{"compound": "Sn3Hf3S6Te5Se", "space_group": "P31m", "method": "GGA-PBE", "remark": "doubtful: it includes the strain energy of another functional's geometry", "energy of mixing from SnHfS2Se2 and SnHfS2Te2 in the P3m1 structure [meV/atom]": 4.970}
{"compound": "Hf₃Sn₃S₆Te₄Se₂", "space_group": "P3, trigonal", "method": "GGA-PBE", "remark": "doubtful: it includes the strain energy of another functional's geometry", "energy of mixing from SnHfS2Se2 and SnHfS2Te2 in the P3m1 structure [meV/atom]": 2.429}